| Crystal | Symmetry | System | Method | Calculated minimum direct band gap [eV] |
|---|---|---|---|---|
| Ge2AsP | Cm | sheet, 1 layer | PBE0@PBE | 2.932 |